First-principles data

Ga2SeS (space group No. 164), two-dimensional structure, 3L | HSE06@PBE | theoretical band gap: 2.4 eV